Computed values

## NaAgF2 [P21/m], +1% uniaxial strain along [100]
G0W0+BSE results
binding energy of the lowest direct exciton: 1.326 eV
energy of the lowest bright exciton: 3.178 eV
refractive index at 589 nm with excitons: 1.659

## Sc₂Cu₃In₂ [R3̄m, rhombohedral]
hybrid DFT (HSE06) results
volume: 19 Å³/atom

## Hf₂SnS₄TeSe [Cm, monoclinic], [100]–[010] shear strain: +3.38%
HSE06+D3(BJ) results
energy relative to the unstrained cell: 1.398 meV/atom
shear stress: 0.548 GPa

## Zr2Pt2GaSb [I-42d]
DFT (PBEsol) results
calculated smallest direct gap: 1.090 eV